Simulation summary

According to HSE06 on r2SCAN geometries, a Ga atom (bonded to 4 O; 3.58 Å from the defect) at an O vacancy with one H 2.3 Å away (charge -1; as H on metal; the missing O was bonded to 1 In, 2 Ga and 1 Zn; the metals nearest to the vacant site are Ga at 1.6 Å, In at 1.7 Å, Ga at 2.5 Å, Zn at 2.6 Å and In at 3.7 Å) in a-InGaZnO (In:Ga:Zn = 1:2:1) (remark: such values missed their lab check; a learned potential made the glass; metals trap two of the electrons, and in HSE06 such forms are almost never as stable as charge +1) has a quadrupole coupling C_Q of ⁷¹Ga of 24.4 MHz.

According to LAK on r2SCAN geometries, a Ga atom (neighbours O at 1.82, 1.84 and 1.95 Å; H at 1.55 Å; nearest metal Ga at 3.12 Å; 1.55 Å from the defect) at an O vacancy holding one H (charge +1; as H on metal; the missing O was bonded to 3 Ga; nearest metals Ga at 1.8 Å, Ga at 2.1 Å, Ga at 2.9 Å, Ga at 3.1 Å and Ga at 3.7 Å) in amorphous Ga-Zn oxide (Ga:Zn = 5:1) (remark: such values missed their lab check; a learned potential made the glass; includes a lasting rearrangement of the glass) has a quadrupole coupling C_Q of ⁷¹Ga of -31.4 MHz and a field-gradient asymmetry η of 0.80.